DFT results

formula & symmetry & case & functional & remark & magnetic moment per atom [μB/atom] \\
\hline
hexagonal CoMnY2O6 & P-6m2 & -2% biaxial strain in the (11-20) plane & DFT (PBEsol) & not the ground state; doubtful: the cells may differ in a second way, such as a distortion that only some of them made, so their differences needn't come from the stated change & 0.6 \\
FePt2Ni & P4/mmm & - & r2SCAN meta-GGA & - & 1.3 \\
monoclinic CdPdMn2Sb2 & Pm & - & vdW-DF2 & doubtful: the cells may differ in a second way, such as a distortion that only some of them made, so their differences needn't come from the stated change & 0.0 \\
tetragonal NbCr3N4 & P4/mmm & - & DFT (PBE) & - & 1.0 \\
orthorhombic Sn6Fe3Mo3Zr & Cmm2 & on the lattice of ZrMo3Fe3Ge6 & AM05 & - & 0.5 \\
orthorhombic NiRh2Lu2Ge5 & Ibam & - & DFT (PBE) & - & 0.0 \\
EuBi3 & P4/mmm & - & r2SCAN meta-GGA & - & 0.0 \\
tetragonal Pt2FeMn & I-4m2 & - & RPBE & not the ground state & 1.8 \\